1. BiIn2GaS6 (#11), S vacancy (V_S), site 2e at 0.01 0.25 0.78: r2SCAN+rVV10 with HSE06 band edges (remark: further charges may be stable) (2+/0) thermodynamic transition level above the valence band edge 1.43 eV, (2+/0) thermodynamic transition level below the conduction band edge 1.29 eV, (0/2-) thermodynamic transition level above the valence band edge 2.12 eV, (0/2-) thermodynamic transition level below the conduction band edge 0.60 eV
2. α-sodium hexahydroaluminate, (10-1) facet, top layer H, then H, from the bulk band edges: HSE06 hybrid DFT ionization energy 5.41 eV
3. SnF4 (I4/mmm), F vacancy, site 4e at 0 0 0.25: DD-RSH-CAM (remark: further charges may be stable) (1+/1-) thermodynamic transition level above the valence band edge 7.17 eV, (1+/1-) thermodynamic transition level below the conduction band edge 2.37 eV
4. Mg2TaN3 (#15), (20-1) facet, top layer Mg2TaN3, then Mg2TaN3, from the bulk band edges: r2SCAN meta-GGA EA 2.78 eV